## 180° domain wall of (110) orientation in ZrO2 in its polar orthorhombic Pca2_1 structure, with the tetragonal pattern kept and the polar layers in register
PBEsol results
remark: not checked against measurements
areal energy density of the domain wall: 270.2 mJ/m²
energy barrier for collective wall migration by one step (O remains in its cation tetrahedron): 39.8 mJ/m²
cross-wall polarization change (O staying in its cation tetrahedron): 108.8 μC/cm²